Computed values

a-Tm₂O₃ on top of 1L WS₂
functional: r2SCAN with hybrid band edges
remark: a learned potential made the glass; this method failed its lab check; 4f levels left out
valence band offset (VBO, hole barrier): 0.54 eV

FePd₂Au₂ (I4/mmm)
functional: r2SCAN + SOC
orbital moment of Fe for c-axis magnetisation: 0.061 Bohr magnetons
orbital moment of Pd for c-axis magnetisation: 0.029 Bohr magnetons
orbital moment per Fe atom (M ∥ a): 0.046 Bohr magnetons
orbital moment per Pd atom (M ∥ a): 0.030 Bohr magnetons

SrCaO2 (I41/amd), Gd on Ca's site, in the growth that favours it most
functional: r2SCAN with HSE06 band edges
remark: further charges may be stable
ΔH_f (E_F = E_VBM + E_g/2): -1.64 eV

AlGaN₂(0001) with a Ni overlayer
functional: r2SCAN
interface energy: 1.41 J/m^2

Ag5Br2F5 (P-1)
functional: r2SCAN shifted to the HSE06 gap
RI at 589 nm: 1.21

FeNiRh (I4mm)
functional: r2SCAN + SOC
magnetocrystalline anisotropy constant: 1.43 MJ/m³
magnetic anisotropy energy (MAE): 0.17 meV per magnetic atom
μ₀H_K: 2.3 T

Na₂Si₂S₅ (Cmcm)
functional: r2SCAN
polaron mass for electrons: 3.5 m₀

Tl₂HgBr₄ (C2/m)
functional: r2SCAN+rVV10
electric field gradient V_zz at Hg: -28.8 ×10²¹ V/m²
quadrupole asymmetry parameter for mercury: 0.30
abs(C_Q) for Hg: 269 MHz
maximum mercury nuclear quadrupole resonance (NQR) frequency: 137 MHz

WMn₂B₄ (Immm), neutral missing Mn atom (v_Mn), Mn-rich limit
functional: r2SCAN
remark: ends as W on Mn's site beside a vacancy of W
change in total magnetic moment: 0.7 Bohr magnetons

Ba₆AuAs₂ (C2/m), 197Au Mössbauer parameters
functional: r2SCAN+rVV10
quadrupolar splitting for Au: 2.20 mm/s
electric field gradient V_zz at Au: 20.4 ×10²¹ V/m²
quadrupole asymmetry parameter for gold: 0.31

Nb2NiIr (P4/mmm), 193Ir Mössbauer spectrum
functional: r2SCAN
quadrupolar splitting for Ir: -0.68 mm/s
electric field gradient V_zz at Ir: -4.40 ×10²¹ V/m²
quadrupole asymmetry parameter for iridium: 0.00

Ni₂MnGe (P4/mmm)
functional: r2SCAN + SOC
orbital moment per Mn atom (M ∥ a): 0.015 Bohr magnetons
orbital moment of Mn for c-axis magnetisation: 0.018 Bohr magnetons

NiIr₂Pt (I4̄m2)
functional: r2SCAN
electric field gradient V_zz at Pt: 4.34 ×10²¹ V/m²
quadrupole asymmetry parameter for platinum: 0.00

GaAlSbAs (R3m), hole transport
functional: HSE06 + SOC
maximum power factor divided by relaxation time at room temperature: 3.7 ×10¹⁰ W/(m K² s)
maximum power factor divided by relaxation time at 600 K: 13 ×10¹⁰ W/(m K² s)
maximum power factor divided by relaxation time at 900 K: 26 ×10¹⁰ W/(m K² s)

Sc₃CuAu₂Zn₃ (P6̄2m)
functional: r2SCAN
electric field gradient V_zz at Au: 20.0 ×10²¹ V/m²
quadrupole asymmetry parameter for gold: 0.00
abs(C_Q) for Au: 264 MHz
maximum gold nuclear quadrupole resonance (NQR) frequency: 132 MHz

Ba₂CuAuSb₂ (P6̄m2), 197Au Mössbauer parameters
functional: r2SCAN+rVV10
quadrupolar splitting for Au: 5.06 mm/s
electric field gradient V_zz at Au: 47.7 ×10²¹ V/m²
quadrupole asymmetry parameter for gold: 0.00

Sr2SmCu2NbO8 (I4/mcm)
functional: r2SCAN
magnon bandwidth: 439 meV
highest magnon speed: 150 km s⁻¹

SrGeMoO5 (C2/c)
functional: r2SCAN+U shifted to the HSE06 gap
refractive index n (λ → ∞): 2.40
RI at 589 nm: 1.57
direct absorption coefficient at 589 nm: 9.6 per μm
ideal solar cell efficiency η (thickness L = 0.5 μm, direct absorption): 30.7 %

Zr₂VFe₃ (P6₃/mmc)
functional: r2SCAN + SOC
orbital moment of Zr for c-axis magnetisation: -0.007 Bohr magnetons
orbital moment of V for c-axis magnetisation: -0.038 Bohr magnetons
orbital moment of Fe for c-axis magnetisation: 0.046 Bohr magnetons
orbital moment per Zr atom (M ∥ a): -0.012 Bohr magnetons
orbital moment per Fe atom (M ∥ a): 0.045 Bohr magnetons

ScCoRh₂B (P4/mmm)
functional: r2SCAN + SOC
magnetocrystalline anisotropy constant: 0.43 MJ/m³
magnetic anisotropy energy (MAE): 0.17 meV per magnetic atom

Ba₃Ta₂S₈ (P2/m), mobile electrons
functional: HSE06 + SOC
900 K Seebeck coefficient when doped to 1e+21 carriers per cubic centimeter: -27 μV/K

alpha-quartz GeO₂, oxygen divacancy (v_O–v_O)
functional: PBE0
remark: v_O–v_O(+2) may not be converged
transition level ε(0/2+) measured from the VBM: 3.15 eV

ScIrGa₄Al (P4/mmm)
functional: r2SCAN
electric field gradient V_zz at Ir: 5.47 ×10²¹ V/m²
quadrupole asymmetry parameter for iridium: 0.00

Sr₄AsS₂ (Cmcm)
functional: r2SCAN+rVV10
ΔH_f: -1.84 eV atom⁻¹

SrV₂O₆ (Pnma), hole transport
functional: HSE06 + SOC
remark: The holes are so heavy that they may hop rather than move in bands, which the calculation assumes
maximum power factor divided by relaxation time at room temperature: 11 ×10¹⁰ W/(m K² s)

NaPdH₂F₈ (P1̄)
functional: r2SCAN+rVV10 shifted to the HSE06 gap
RI at 589 nm: 0.87

amorphous Ba0.8Zr0.2O1.2 on InGaAs2
functional: r2SCAN
remark: a learned potential made the glass; this method failed its lab check
density of the insulating layer: 5.089 g/cc
insulator's high-frequency relative permittivity ε_∞: 3.545

Zr₂Pd₂GaSb (I4̄2d)
functional: r2SCAN
hole effective mass including the polaron correction: 1.0 m₀

CaZn₃O₄ (Cm), substitutional La impurity at the Ca site (La_Ca), optimal growth conditions for forming the defect
functional: r2SCAN with HSE06 band edges
remark: further charges may be stable
defect formation energy of the 0 charge state for E_F at the valence band edge: 0.85 eV

TlHgMnCl₅ (C2/c)
functional: r2SCAN+U+rVV10
electric field gradient V_zz at Hg: -21.5 ×10²¹ V/m²
quadrupole asymmetry parameter for mercury: 0.17
abs(C_Q) for Hg: 201 MHz
maximum mercury nuclear quadrupole resonance (NQR) frequency: 101 MHz

interface of InAs₀.₇₅P₀.₂₅ with In₀.₆₂₅Ga₀.₃₇₅As₀.₆₈₇₅Sb₀.₃₁₂₅ grown on InAs₀.₇₅P₀.₂₅(001)
functional: HSE06 + SOC
ΔE_c (In₀.₆₂₅Ga₀.₃₇₅As₀.₆₈₇₅Sb₀.₃₁₂₅ relative to InAs₀.₇₅P₀.₂₅): 0.099 eV
theoretical band gap E_g of In₀.₆₂₅Ga₀.₃₇₅As₀.₆₈₇₅Sb₀.₃₁₂₅: 0.245 eV

La₂IrPd₃Ga₄ (P4̄m2)
functional: r2SCAN
abs(C_Q) for Ir: 102 MHz
maximum iridium nuclear quadrupole resonance (NQR) frequency: 51.0 MHz